Calculations on an aluminum atom occupying a platinum lattice site (site 1 of 2) in RuRh7Pt4 in P-3m1, #164 (25% Al) with WC yield an electronic DOS in a window of about ±0.4 eV centered on the Fermi energy of 1.233 states/eV per atom. Calculations on a neutral niobium-site vacancy in C14 NbMn2 (36-atom cell, Nb-rich) with DFT-PBEsol yield an energy of formation of 3.4 eV. Calculations on Ti2GaGe3 in Amm2, #38 with DFT (r2SCAN) yield a cell parameter a of 3.671 Å, a cell length b of 3.661 Å, a c lattice constant of 14.17 Å, a crystallographic density D_x of 6.687 g/cm³, an average nearest-neighbor distance ⟨d_NN⟩ of 2.608 Å and a shortest interatomic distance of 2.588 Å. With rVV10, we obtain for a neutral sulfur-site vacancy (site 7 of 10) in ZrTi2Sn2S10 in P3m1, #156 (45-atom cell) a computed widest band gap in the vicinity of the Fermi level of 0.386 eV and a computed E_gap (HOMO-LUMO) of 0.386 eV. With r²SCAN+SOC, we obtain for the (110) surface of TiWN in I41md (8.9 Å film) an E_vac − E_F of 3.6 eV. With PBEsol+DMFT, we obtain for TiGeTe6 in C2/m, #12 a computed bandgap energy of 0.3 eV. With WC, we obtain for the (010) surface of RbSb in P21/c, #14 (14.3 Å film) an E_vac − E_F of 2.5 eV. Calculations on the (11-20) surface of Hg2ZnTe3 in P3m1, #156 (4.5 Å film) with HSE12s (remark: doubtful: it includes the strain energy of another functional's geometry) yield a surface energy σ of 0.1 J m⁻². With DFT (r2SCAN), we obtain for a neutral Ag-on-In antisite in Ni4AgIn in F-43m (24-atom cell) an electronic DOS in a window of about ±0.4 eV centered on the Fermi energy of 0.925 states/eV per atom, a spin polarisation in the vicinity of the Fermi level of -35.04 % and a largest atomic spin magnetic moment of 0.406 μ_B. With PET-OMat-S (machine-learned potential), we obtain for AgHg2GaSe4 in I-42m, #121 an enthalpy of formation of -0.3 eV/atom. Calculations on As substituting for Si (site 3 of 4) in Pt3Ni3Ge2Si4 in Pmm2 (1 in 16) with DFT-PBEsol yield an electronic DOS in a window of about ±0.4 eV centered on the Fermi energy of 0.315 states/eV per atom. With hybrid DFT (HSE06), we obtain for a (101) film of Sr3Ca4 (about 9 Å thick ({710} on the underlying cubic axes), with La for the outermost Ca) a computed bandgap energy of 0.0 eV.